crystal, system, functional, remark, result
"InGaZnO4 (amorphous, quench rate = 270 K/ps)", "In atom (neighbours O at 2.02, 2.09, 2.11, 2.17 and 2.22 Å; nearest metal Zn at 3.04 Å; 4.54 Å from the defect) at interstitial H (charge 0; as H on metal; nearest metals Zn at 1.7 Å, Zn at 1.9 Å, In at 2.7 Å, Ga at 2.9 Å and Ga at 3.1 Å)", HSE06 on r2SCAN geometries, a learned potential made the glass; the structure isn't a minimum in HSE06; this form is never the stable one in HSE06, s contribution to the local spin moment in the PAW sphere -0.001 electrons; α minus β p-electron population in the atom's PAW sphere 0.000 electrons; atomic d spin population ρd within the PAW radius 0.001 electrons
amorphous indium-zinc oxide (1:5 In:Zn), "Zn atom (neighbours O at 1.90, 1.95 and 2.09 Å; nearest metal Zn at 2.66 Å; 1.29 Å from the defect) with the most spin in its sphere at an O vacancy (charge +1; the missing O was bonded to 1 In and 3 Zn; nearest metals Zn at 1.3 Å, Zn at 1.7 Å, Zn at 2.3 Å, In at 2.6 Å and Zn at 3.3 Å)", HSE06 on r2SCAN geometries, a learned potential made the glass; it may ionize in a larger cell; this form is never the stable one in HSE06, s contribution to the local spin moment in the PAW sphere 0.063 electrons; α minus β p-electron population in the atom's PAW sphere 0.052 electrons; atomic d spin population ρd within the PAW radius 0.007 electrons
amorphous 5:1:6 indium-gallium-zinc oxide, "In atom (neighbours O at 2.06, 2.11, 2.20 and 2.21 Å; nearest metal Zn at 3.02 Å; 1.96 Å from the defect) with the most spin in its sphere at an O vacancy (charge +1; the missing O was bonded to 1 In, 1 Ga and 2 Zn; nearest metals Ga at 1.9 Å, In at 2.0 Å, Zn at 2.0 Å, Zn at 2.8 Å and Zn at 2.9 Å)", DFT (r2SCAN), a learned potential made the glass; it may ionize in a larger cell; this form is never the stable one in HSE06, s contribution to the local spin moment in the PAW sphere 0.074 electrons; α minus β p-electron population in the atom's PAW sphere 0.074 electrons; atomic d spin population ρd within the PAW radius 0.009 electrons
amorphous In-Zn oxide (In:Zn = 1:2), "O atom (neighbours Zn at 1.94 Å (which has 4 O), Zn at 1.94 Å (4 O), Zn at 1.99 Å (4 O), In at 2.35 Å (6 O); 2.37 Å from the defect) with the most spin in its sphere at interstitial H (charge 0; as H on metal; nearest metals Zn at 1.8 Å, Zn at 2.0 Å, In at 2.2 Å, Zn at 3.1 Å and Zn at 3.1 Å)", DFT (r2SCAN), a learned potential made the glass; the structure isn't a minimum in HSE06; this form is never the stable one in HSE06, s contribution to the local spin moment in the PAW sphere 0.005 electrons; α minus β p-electron population in the atom's PAW sphere 0.173 electrons
amorphous 1:1:2 indium-gallium-zinc oxide, "In atom (neighbours O at 2.13, 2.17, 2.20, 2.33, 2.39, 2.46 and 2.57 Å; nearest metal Ga at 3.19 Å; 4.17 Å from the defect) at an O vacancy (charge +1; the missing O was bonded to 1 In, 1 Ga and 1 Zn; nearest metals Ga at 1.6 Å, In at 2.0 Å, Zn at 2.4 Å, Zn at 3.2 Å and Zn at 3.3 Å)", DFT (r2SCAN), a learned potential made the glass; this form is never the stable one in HSE06, s contribution to the local spin moment in the PAW sphere 0.003 electrons; α minus β p-electron population in the atom's PAW sphere 0.000 electrons; atomic d spin population ρd within the PAW radius 0.000 electrons
amorphous 1:4:1 indium-gallium-zinc oxide, "In atom (neighbours O at 2.03, 2.05, 2.08, 2.34 and 2.42 Å; nearest metal Ga at 3.02 Å; 4.96 Å from the defect) at an O vacancy (charge +1; the missing O was bonded to 1 Ga and 2 Zn; nearest metals Ga at 1.8 Å, Zn at 2.0 Å, Zn at 2.3 Å, Ga at 3.2 Å and Ga at 3.5 Å)", LAK on r2SCAN geometries, a learned potential made the glass; this form is never the stable one in HSE06, s contribution to the local spin moment in the PAW sphere 0.005 electrons; α minus β p-electron population in the atom's PAW sphere 0.003 electrons; atomic d spin population ρd within the PAW radius 0.001 electrons
amorphous indium-zinc oxide (1:3 In:Zn), "In atom (neighbours O at 2.07, 2.08, 2.15, 2.17 and 2.31 Å; nearest metal Zn at 2.92 Å; 3.84 Å from the defect) at an O vacancy (charge +1; the missing O was bonded to 2 In and 2 Zn; nearest metals In at 1.8 Å, In at 2.3 Å, Zn at 2.5 Å, Zn at 2.9 Å and Zn at 2.9 Å)", DFT (r2SCAN), a learned potential made the glass; it may ionize in a larger cell; this form is never the stable one in HSE06, s contribution to the local spin moment in the PAW sphere 0.003 electrons; α minus β p-electron population in the atom's PAW sphere 0.000 electrons; atomic d spin population ρd within the PAW radius 0.000 electrons
amorphous gallium-zinc oxide (5:1 Ga:Zn), "O atom (neighbours Ga at 1.84 Å (which has 4 O), Ga at 1.87 Å (2 O), Ga at 1.89 Å (4 O); 2.82 Å from the defect) at an O vacancy holding one H (charge 0; as H on metal; the missing O was bonded to 3 Ga; nearest metals Ga at 1.6 Å, Ga at 1.8 Å, Ga at 2.3 Å, Ga at 3.4 Å and Ga at 3.5 Å)", DFT (r2SCAN), a learned potential made the glass; this form is never the stable one in HSE06, s contribution to the local spin moment in the PAW sphere 0.005 electrons; α minus β p-electron population in the atom's PAW sphere 0.030 electrons
amorphous 3:2:1 indium-gallium-zinc oxide, "In atom (neighbours O at 2.08, 2.12, 2.13 and 2.22 Å; nearest metal Ga at 2.95 Å; 5.17 Å from the defect) at an O vacancy (charge +1; the missing O was bonded to 1 In, 1 Ga and 1 Zn; nearest metals Zn at 2.1 Å, In at 2.4 Å, Ga at 2.4 Å, Ga at 2.6 Å and Zn at 3.2 Å)", LAK on r2SCAN geometries, a learned potential made the glass; this form is never the stable one in HSE06, s contribution to the local spin moment in the PAW sphere 0.039 electrons; α minus β p-electron population in the atom's PAW sphere 0.051 electrons; atomic d spin population ρd within the PAW radius 0.014 electrons
amorphous In-Ga-Zn oxide (In:Ga:Zn = 3:1:1), "O atom (neighbours Ga at 1.87 Å (which has 3 O), In at 2.07 Å (4 O), In at 2.17 Å (5 O); 2.15 Å from the defect) at an O vacancy (charge +1; the missing O was bonded to 2 In and 1 Ga; nearest metals Ga at 1.9 Å, In at 2.2 Å, In at 2.6 Å, In at 3.5 Å and In at 3.7 Å)", DFT (r2SCAN), a learned potential made the glass; it may ionize in a larger cell; this form is never the stable one in HSE06, s contribution to the local spin moment in the PAW sphere 0.012 electrons; α minus β p-electron population in the atom's PAW sphere 0.027 electrons
amorphous indium-gallium oxide (1:2 In:Ga), "In atom (neighbours O at 2.05, 2.13, 2.14, 2.21, 2.34 and 2.41 Å; nearest metal In at 3.09 Å; 5.46 Å from the defect) at an O vacancy (charge +1; the missing O was bonded to 2 In and 1 Ga; nearest metals Ga at 1.9 Å, In at 2.1 Å, In at 2.7 Å, Ga at 3.5 Å and Ga at 3.5 Å)", DFT (r2SCAN), a learned potential made the glass; this form is never the stable one in HSE06, s contribution to the local spin moment in the PAW sphere 0.001 electrons; α minus β p-electron population in the atom's PAW sphere 0.001 electrons; atomic d spin population ρd within the PAW radius 0.001 electrons
amorphous 5:1:3 indium-gallium-zinc oxide, "Zn atom (neighbours O at 1.87, 1.94 and 2.02 Å; nearest metal Ga at 2.63 Å; 1.96 Å from the defect) at an O vacancy (charge +1; the missing O was bonded to 2 In, 1 Ga and 1 Zn; nearest metals Ga at 1.8 Å, Zn at 2.0 Å, In at 2.5 Å, In at 3.0 Å and Ga at 3.5 Å)", LAK on r2SCAN geometries, a learned potential made the glass; this form is never the stable one in HSE06, s contribution to the local spin moment in the PAW sphere 0.029 electrons; α minus β p-electron population in the atom's PAW sphere 0.056 electrons; atomic d spin population ρd within the PAW radius 0.021 electrons
amorphous gallium-zinc oxide (1:1 Ga:Zn), "O atom (neighbours Ga at 1.87 Å (which has 4 O), Ga at 1.88 Å (4 O), Zn at 2.00 Å (3 O); 3.35 Å from the defect) at an O vacancy holding one H (charge 0; as H on metal; the missing O was bonded to 2 Ga and 1 Zn; nearest metals Ga at 1.8 Å, Zn at 2.0 Å, Ga at 2.9 Å, Zn at 3.0 Å and Zn at 3.1 Å)", LAK on r2SCAN geometries, a learned potential made the glass; this form is never the stable one in HSE06, s contribution to the local spin moment in the PAW sphere 0.007 electrons; α minus β p-electron population in the atom's PAW sphere 0.052 electrons
amorphous In-Ga-Zn oxide (In:Ga:Zn = 2:1:1), "In atom (neighbours O at 2.07, 2.07, 2.07 and 2.12 Å; nearest metal Ga at 3.06 Å; 2.43 Å from the defect) at an O vacancy (charge +1; the missing O was bonded to 3 In and 1 Zn; nearest metals Zn at 1.9 Å, In at 2.0 Å, In at 2.4 Å, In at 2.7 Å and Zn at 3.5 Å)", HSE06 on r2SCAN geometries, a learned potential made the glass; this form is never the stable one in HSE06, s contribution to the local spin moment in the PAW sphere 0.004 electrons; α minus β p-electron population in the atom's PAW sphere 0.008 electrons; atomic d spin population ρd within the PAW radius 0.008 electrons
amorphous Ga2O3, "Ga atom (neighbours O at 1.80, 1.82, 1.83 and 1.87 Å; nearest metal Ga at 2.96 Å; 3.23 Å from the defect) at an O vacancy (charge +1; the missing O was bonded to 3 Ga; nearest metals Ga at 1.5 Å, Ga at 1.8 Å, Ga at 2.3 Å, Ga at 3.2 Å and Ga at 3.3 Å)", DFT (r2SCAN), a learned potential made the glass; this form is never the stable one in HSE06, s contribution to the local spin moment in the PAW sphere -0.002 electrons; α minus β p-electron population in the atom's PAW sphere -0.003 electrons; atomic d spin population ρd within the PAW radius 0.000 electrons
amorphous 4:2:3 indium-gallium-zinc oxide, "In atom (neighbours O at 2.11, 2.13, 2.14, 2.15 and 2.16 Å; nearest metal Zn at 3.03 Å; 3.25 Å from the defect) at an O vacancy (charge +1; the missing O was bonded to 1 In, 1 Ga and 1 Zn; nearest metals Ga at 1.7 Å, In at 2.0 Å, Zn at 2.3 Å, In at 3.2 Å and Zn at 3.4 Å)", LAK on r2SCAN geometries, a learned potential made the glass; this form is never the stable one in HSE06, s contribution to the local spin moment in the PAW sphere -0.001 electrons; α minus β p-electron population in the atom's PAW sphere -0.002 electrons; atomic d spin population ρd within the PAW radius 0.000 electrons
amorphous 1:3:6 indium-gallium-zinc oxide, "O atom (neighbours Ga at 1.85 Å (which has 3 O), Zn at 2.02 Å (4 O), In at 2.18 Å (6 O); 3.07 Å from the defect) at an O vacancy (charge +1; the missing O was bonded to 1 In, 1 Ga and 2 Zn; nearest metals Ga at 1.9 Å, Zn at 2.0 Å, Zn at 2.3 Å, In at 2.8 Å and Ga at 3.5 Å)", HSE06 on r2SCAN geometries, a learned potential made the glass; this form is never the stable one in HSE06, s contribution to the local spin moment in the PAW sphere 0.005 electrons; α minus β p-electron population in the atom's PAW sphere 0.084 electrons
amorphous In-Ga-Zn oxide (In:Ga:Zn = 2:3:1), "In atom (neighbours O at 2.17, 2.18, 2.19, 2.21 and 2.36 Å; H at 1.98 Å; nearest metal In at 2.98 Å; 1.98 Å from the defect) at an O vacancy holding one H (charge 0; as H on metal; the missing O was bonded to 1 In and 2 Ga; nearest metals Ga at 1.8 Å, Ga at 1.9 Å, In at 2.2 Å, Ga at 3.5 Å and Ga at 3.8 Å)", LAK on r2SCAN geometries, a learned potential made the glass; this form is never the stable one in HSE06, s contribution to the local spin moment in the PAW sphere 0.007 electrons; α minus β p-electron population in the atom's PAW sphere 0.009 electrons; atomic d spin population ρd within the PAW radius 0.002 electrons
amorphous indium-zinc oxide (2:1 In:Zn), "Zn atom (neighbours O at 1.95, 1.96 and 2.00 Å; H at 1.73 Å; nearest metal Zn at 3.04 Å; 1.73 Å from the defect) at an O vacancy holding two H (charge +1; as two H on metals; the missing O was bonded to 2 In and 2 Zn; nearest metals Zn at 2.1 Å, In at 2.3 Å, In at 2.5 Å, In at 3.0 Å and Zn at 3.3 Å)", HSE06 on r2SCAN geometries, a learned potential made the glass; the structure isn't a minimum in HSE06; this form is never the stable one in HSE06, s contribution to the local spin moment in the PAW sphere -0.002 electrons; α minus β p-electron population in the atom's PAW sphere 0.009 electrons; atomic d spin population ρd within the PAW radius 0.022 electrons
amorphous 1:2:1 indium-gallium-zinc oxide, "O atom (neighbours Ga at 1.91 Å (which has 4 O), Ga at 1.95 Å (4 O), In at 2.23 Å (5 O), In at 2.30 Å (4 O); 2.88 Å from the defect) at an O vacancy (charge +1; the missing O was bonded to 3 In and 1 Ga; nearest metals In at 2.4 Å, In at 2.4 Å, In at 2.6 Å, Ga at 2.9 Å and Zn at 3.1 Å)", DFT (r2SCAN), a learned potential made the glass; it may ionize in a larger cell; this form is never the stable one in HSE06, s contribution to the local spin moment in the PAW sphere 0.014 electrons; α minus β p-electron population in the atom's PAW sphere 0.059 electrons
amorphous gallium-zinc oxide (2:1 Ga:Zn), "Ga atom (neighbours O at 1.85, 1.93, 1.93, 1.98 and 2.10 Å; nearest metal Ga at 2.83 Å; 5.07 Å from the defect) at an O vacancy holding one H (charge 0; as H on metal; the missing O was bonded to 2 Ga and 1 Zn; nearest metals Ga at 1.8 Å, Ga at 2.1 Å, Zn at 2.4 Å, Ga at 3.6 Å and Ga at 3.6 Å)", HSE06 on r2SCAN geometries, a learned potential made the glass; it may ionize in a larger cell; this form is never the stable one in HSE06, s contribution to the local spin moment in the PAW sphere 0.006 electrons; α minus β p-electron population in the atom's PAW sphere 0.003 electrons; atomic d spin population ρd within the PAW radius 0.001 electrons
amorphous Ga-Zn oxide (Ga:Zn = 1:2), "O atom (neighbours Ga at 1.87 Å (which has 4 O), Ga at 1.95 Å (6 O), Zn at 2.06 Å (4 O), Zn at 2.08 Å (4 O); 3.28 Å from the defect) at an O vacancy (charge +1; the missing O was bonded to 2 Ga and 1 Zn; nearest metals Zn at 1.8 Å, Ga at 1.9 Å, Ga at 2.3 Å, Zn at 2.8 Å and Ga at 3.4 Å)", LAK on r2SCAN geometries, a learned potential made the glass; it may ionize in a larger cell; this form is never the stable one in HSE06, s contribution to the local spin moment in the PAW sphere 0.004 electrons; α minus β p-electron population in the atom's PAW sphere 0.034 electrons
amorphous 2:1:2 indium-gallium-zinc oxide, "In atom (neighbours O at 2.16, 2.16, 2.16 and 2.19 Å; H at 1.96 and 2.18 Å; nearest metal Zn at 3.04 Å; 1.96 Å from the defect) at an O vacancy holding two H (charge +1; as two H on metals; the missing O was bonded to 3 In and 1 Zn; nearest metals In at 2.0 Å, Zn at 2.1 Å, In at 2.3 Å, In at 2.5 Å and Zn at 3.6 Å)", HSE06 on r2SCAN geometries, a learned potential made the glass; the structure isn't a minimum in HSE06; this form is never the stable one in HSE06, s contribution to the local spin moment in the PAW sphere -0.010 electrons; α minus β p-electron population in the atom's PAW sphere -0.003 electrons; atomic d spin population ρd within the PAW radius 0.010 electrons
amorphous Ga-Zn oxide (Ga:Zn = 1:5), "Zn atom (neighbours O at 1.92, 2.04, 2.05 and 2.07 Å; nearest metal Zn at 2.84 Å; 3.98 Å from the defect) at an O vacancy (charge +1; the missing O was bonded to 1 Ga and 2 Zn; nearest metals Zn at 1.7 Å, Zn at 1.8 Å, Ga at 2.5 Å, Zn at 2.7 Å and Zn at 2.8 Å)", LAK on r2SCAN geometries, a learned potential made the glass; this form is never the stable one in HSE06, s contribution to the local spin moment in the PAW sphere 0.002 electrons; α minus β p-electron population in the atom's PAW sphere 0.000 electrons; atomic d spin population ρd within the PAW radius 0.002 electrons